{"formula": "rock-salt HfN", "sg": "Fm-3m, cubic", "case": "neutral interstitial boron atom, supercell size: 54 atoms", "xc": "GGA-PBEsol", "density of states within about 0.4 eV of the Fermi level [states/eV per atom]": 0.260}
{"formula": "V2CSi", "sg": "R-3m, rhombohedral", "xc": "LDA (VWN)", "density of states within about 0.4 eV of the Fermi level [states/eV per atom]": 0.915}